DFT results

LDA gives RbK4CuO2S [P4/mmm] a ΔE_f of -1.21 eV per atom.

r2SCAN gives Cu4SSeTe2 [P3m1] an electronic DOS in a window of about ±0.2 eV centered on the Fermi energy of 0.723 states/eV per atom.

HSE06 gives Ni5 V1 [P4/mmm, #123] a net magnetic moment μ of 0.62 μ_B/atom.

PBEsol predicts that LaIrPt [P-6m2] has a direction-averaged ρλ of 62.60 10⁻¹⁶ Ω m², a ρ_0λ within the basal plane of 56.22 10⁻¹⁶ Ω m², a ρ_0 × λ (∥ c) of 80.98 10⁻¹⁶ Ω m², a ν_H of 0.357, a longitudinal acoustic velocity (polycrystalline average) of 3.794 km/s and a transverse sound velocity v_t of the polycrystalline aggregate of 1.788 km/s.

r²SCAN+D4 gives As1 In1 S3 [C2/m, #12] (remark: doubtful: it includes the strain energy of another functional's geometry) a ΔE_f of -0.39 eV per atom.

LDA gives Mo3 Nb1 S4 Se2 Te2 [P3m1, #156] an electronic DOS in a window of about ±0.4 eV centered on the Fermi energy of 0.392 states/eV per atom.

rVV10 predicts that NbPtMo2Se8 [Pmm2] has a wavenumber of the lowest-lying optical phonon at the Brillouin zone centre (negative if imaginary) of 20.91 1/cm.

r²SCAN+D3(BJ)+SOC gives Cu2 Ga2 La1 Zr1 [P-6m2, #187] a ΔE_f of -0.51 eV per atom.